Simulation summary

compound & system & functional & remark & result \\
\hline
bare (0001)-oriented α-Al$_{2}$O$_{3}$ substrate & ordered monolayer of the thiol C10H5F17S (R-SH → RS* + H*, R = 1H,1H,2H,2H-perfluorodecyl, H* on a surface anion) & r2SCAN+rVV10 on rev-vdW-DF2 geometries & this kind of calculation missed its lab check; at one density or more, a surface atom has sunk, which raises the work function, and another form may be as low & packing density with the lowest energy per molecule (out of 2.04, 2.56 and 3.41) 2.04 molecules/nm² \\
bare ($\bar{1}$11) surface of the monoclinic polymorph of ZrO$_{2}$ & ordered monolayer of the phosphonic acid C4H11O3P (R-PO(OH)2 → RPO3H* + H*, R = butyl, H* on a surface anion) & optB88-vdW on rev-vdW-DF2 geometries & this kind of calculation missed its lab check; at one density or more, a proton has passed between the heads, so the equation gives their average form; at one density or more, protons moved, so the layer isn't quite the equation's product & packing density with the lowest energy per molecule (out of 2.25 and 4.51) 2.25 molecules/nm² \\
bare (110)-oriented tungsten surface & ordered monolayer of the carboxylic acid C12H24O2 (R-COOH → RCOO* + ½ H2, R = undecyl) & rev-vdW-DF2 & this kind of calculation missed its lab check; at one density or more, a carboxylate has bent over, and binds through its carbon too & packing density with the lowest energy per molecule (out of 3.54, 4.04 and 4.72) 3.54 molecules/nm² \\
bare ($\bar{1}$11) surface of the monoclinic polymorph of HfO$_{2}$ & ordered monolayer of the carboxylic acid C12H24O3 (R-COOH → RCOO* + H*, R = 11-hydroxyundecyl, H* on a surface anion) & r2SCAN+rVV10 on rev-vdW-DF2 geometries & this kind of calculation missed its lab check & packing density with the lowest energy per molecule (out of 2.29 and 4.58) 2.29 molecules/nm² \\
clean (100) facet of TiN & ordered monolayer of the phosphonic acid C10H6F17O3P (R-PO(OH)2 → RPO3H* + ½ H2, R = 1H,1H,2H,2H-perfluorodecyl) & r2SCAN+rVV10 on rev-vdW-DF2 geometries & this kind of calculation missed its lab check & packing density with the lowest energy per molecule (out of 2.8, 3.2 and 3.74) 3.20 molecules/nm² \\
bare Mo(110) & ordered monolayer of the alkyne C12H5F17 (R-C≡CH → RCC* + ½ H2, R = 1H,1H,2H,2H-perfluorodecyl) & r2SCAN+rVV10 on rev-vdW-DF2 geometries & this kind of calculation missed its lab check & packing density with the lowest energy per molecule (out of 2.38, 2.86 and 3.58) 3.58 molecules/nm² \\
bare (100)-oriented copper surface & ordered monolayer of the phosphonic acid C10H6F17O3P (R-PO(OH)2 → RPO3H* + ½ H2, R = 1H,1H,2H,2H-perfluorodecyl) & BEEF-vdW on rev-vdW-DF2 geometries & this kind of calculation missed its lab check & packing density with the lowest energy per molecule (out of 2.25, 2.63 and 3.16) 2.63 molecules/nm² \\
bare (0001)-oriented cobalt surface & ordered monolayer of the phosphonic acid C4H11O3P (R-PO(OH)2 → RPO3H* + ½ H2, R = butyl) & rev-vdW-DF2 & this kind of calculation missed its lab check & packing density with the lowest energy per molecule (out of 3.17, 3.81 and 4.76) 4.76 molecules/nm² \\
bare Cu2O(111) & ordered monolayer of the thiol C6H5F9S (R-SH → RS* + H*, R = 1H,1H,2H,2H-perfluorohexyl, H* on a surface anion) & optB88-vdW on rev-vdW-DF2 geometries & this kind of calculation missed its lab check; a non-stoichiometric surface may be more stable; at one density or more, includes a rearrangement of the surface & packing density with the lowest energy per molecule (out of 1.61, 2.15 and 3.23) 1.61 molecules/nm² \\
bare wurtzite ZnO(10-10) & ordered monolayer of the thiol C12H26S (R-SH → RS* + H*, R = dodecyl, H* on a surface anion) & optB88-vdW on rev-vdW-DF2 geometries & this kind of calculation missed its lab check & packing density with the lowest energy per molecule (out of 2.98, 3.98 and 4.47) 2.98 molecules/nm² \\
β-Si$_{3}$N$_{4}$(0001) terminated with 6.0 OH nm⁻² and 6.0 NH nm⁻² & ordered monolayer of the silanetriol C18H40O3Si (O-H* + R-Si(OH)3 → O-Si(OH)2R* + H2O, R = octadecyl) & BEEF-vdW on rev-vdW-DF2 geometries & this kind of calculation missed its lab check; the silanes aren't cross-linked & packing density with the lowest energy per molecule (out of 2 and 4) 2.00 molecules/nm² \\
bare monoclinic WO3(001) & ordered monolayer of the carboxylic acid C19H38O2 (R-COOH → RCOO* + H*, R = octadecyl, H* on a surface anion) & r2SCAN+rVV10 on rev-vdW-DF2 geometries & this kind of calculation missed its lab check; at one density or more, protons moved, so the layer isn't quite the equation's product & packing density with the lowest energy per molecule (out of 1.84 and 3.69) 3.69 molecules/nm² \\
bare (111)-oriented gold surface & ordered monolayer of the phosphonic acid C8H19O3P (R-PO(OH)2 → RPO3* + H2, R = octyl) & r2SCAN+rVV10 on rev-vdW-DF2 geometries & this kind of calculation missed its lab check; without the herringbone reconstruction & packing density with the lowest energy per molecule (out of 3.43, 3.92 and 4.58) 3.92 molecules/nm² \\